Calculated properties

Task: estimate the r2SCAN with HSE06's shift result for amorphous Hf30Zr30Ta28Lu12 oxide (remark: a learned potential made the glass).
Answer: calculated optical band gap (Tauc) 4.93 eV and index of refraction (n) for 633 nm light 2.107

Task: estimate the r2SCAN with HSE06's shift result for amorphous Sn56Ga23In21 oxide (remark: a learned potential made the glass).
Answer: calculated optical band gap (Tauc) 2.36 eV and index of refraction (n) for 633 nm light 2.034

Task: estimate the r2SCAN with HSE06's shift result for amorphous Al36Hf34Zr30 oxide (remark: a learned potential made the glass).
Answer: calculated optical band gap (Tauc) 5.38 eV and index of refraction (n) for 633 nm light 2.012

Q: What does r2SCAN with HSE06's shift give for amorphous Hf0.65Si0.18Nb0.17O2.08 (remark: a learned potential made the glass)?
A: The calculated optical band gap (Tauc) is 4.35 eV and the index of refraction (n) for 633 nm light is 2.018.

Task: estimate the r2SCAN with HSE06's shift result for amorphous Se0.44Sb0.29Ge0.14Te0.13 (remark: a learned potential made the glass; this method failed a lab check: Tauc gap, between like materials).
Answer: calculated optical band gap (Tauc) 1.06 eV

Q: What does r2SCAN with HSE06's shift give for amorphous germanium-selenium (40 at.% Ge and 60 at.% Se) (remark: a learned potential made the glass; this method failed a lab check: Tauc gap, between like materials)?
A: The calculated optical band gap (Tauc) is 1.29 eV.

Q: What does r2SCAN with HSE06's shift give for amorphous La0.46Hf0.21Y0.18Si0.15O1.68 (remark: a learned potential made the glass)?
A: The calculated optical band gap (Tauc) is 5.50 eV and the index of refraction (n) for 633 nm light is 1.985.

Q: What does r2SCAN with HSE06's shift give for amorphous La0.54Ta0.24Zr0.22O1.85 (remark: a learned potential made the glass)?
A: The calculated optical band gap (Tauc) is 5.15 eV and the index of refraction (n) for 633 nm light is 2.087.

Task: estimate the r2SCAN with HSE06's shift result for amorphous hafnium magnesium oxynitride (Hf0.53Mg0.47O1.21N0.213) (remark: a learned potential made the glass).
Answer: calculated optical band gap (Tauc) 4.35 eV and index of refraction (n) for 633 nm light 2.019

Task: estimate the r2SCAN with HSE06's shift result for amorphous Sn58Ga30W12 oxide (remark: a learned potential made the glass).
Answer: calculated optical band gap (Tauc) 3.17 eV and index of refraction (n) for 633 nm light 2.032

Task: estimate the r2SCAN with HSE06's shift result for amorphous Ge17As30Te44S9 (at.%) (remark: a learned potential made the glass; this method failed a lab check: Tauc gap, between like materials).
Answer: calculated optical band gap (Tauc) 0.769 eV

Task: estimate the r2SCAN with HSE06's shift result for amorphous Ta0.45Sc0.31Zr0.24O2.07 (remark: a learned potential made the glass).
Answer: calculated optical band gap (Tauc) 4.91 eV and index of refraction (n) for 633 nm light 2.132

Q: What does r2SCAN with HSE06's shift give for amorphous Hf90La10 oxide (remark: a learned potential made the glass)?
A: The calculated optical band gap (Tauc) is 5.56 eV and the index of refraction (n) for 633 nm light is 2.078.

Q: What does r2SCAN with HSE06's shift give for amorphous Hf56Al30Y14 oxynitride with 22% N (remark: a learned potential made the glass)?
A: The calculated optical band gap (Tauc) is 3.88 eV and the index of refraction (n) for 633 nm light is 2.102.

Task: estimate the r2SCAN with HSE06's shift result for amorphous B0.64Al0.14Mg0.13Si0.09O1.48 (remark: a learned potential made the glass).
Answer: calculated optical band gap (Tauc) 7.10 eV and index of refraction (n) for 633 nm light 1.519

Task: estimate the r2SCAN with HSE06's shift result for amorphous Hf0.76Ta0.24Ox (remark: a learned potential made the glass).
Answer: calculated optical band gap (Tauc) 5.01 eV and index of refraction (n) for 633 nm light 2.113

Task: estimate the r2SCAN with HSE06's shift result for amorphous Hf0.46Ta0.27Nb0.16Zr0.11O2.21 (remark: a learned potential made the glass).
Answer: calculated optical band gap (Tauc) 4.49 eV and index of refraction (n) for 633 nm light 2.099

Task: estimate the r2SCAN with HSE06's shift result for amorphous In63Al32W5 oxide (remark: a learned potential made the glass).
Answer: calculated optical band gap (Tauc) 3.15 eV and index of refraction (n) for 633 nm light 1.994

Task: estimate the r2SCAN with HSE06's shift result for amorphous zirconium lutetium oxynitride (Zr0.67Lu0.33O0.734N0.734) (remark: a learned potential made the glass).
Answer: calculated optical band gap (Tauc) 3.16 eV and index of refraction (n) for 633 nm light 2.491

Q: What does r2SCAN with HSE06's shift give for amorphous Si19Ge15Sb12Se54 (remark: a learned potential made the glass; this method failed a lab check: Tauc gap, between like materials)?
A: The calculated optical band gap (Tauc) is 1.39 eV.

Q: What does r2SCAN with HSE06's shift give for amorphous (GeO2)0.757(Ta2O5)0.081(ZnO)0.162 (remark: a learned potential made the glass)?
A: The calculated optical band gap (Tauc) is 4.62 eV and the index of refraction (n) for 633 nm light is 1.776.

Q: What does r2SCAN with HSE06's shift give for amorphous Si0.53Ca0.27Ti0.2O1.73 (remark: a learned potential made the glass)?
A: The calculated optical band gap (Tauc) is 4.72 eV and the index of refraction (n) for 633 nm light is 1.725.

Q: What does r2SCAN with HSE06's shift give for amorphous zirconium lanthanum oxynitride (Zr0.64La0.36O1.257N0.375) (remark: a learned potential made the glass)?
A: The calculated optical band gap (Tauc) is 3.51 eV and the index of refraction (n) for 633 nm light is 2.317.

Task: estimate the r2SCAN with HSE06's shift result for amorphous Te0.63Sb0.19Ge0.18 (remark: a learned potential made the glass; this method failed a lab check: Tauc gap, between like materials).
Answer: calculated optical band gap (Tauc) 0.526 eV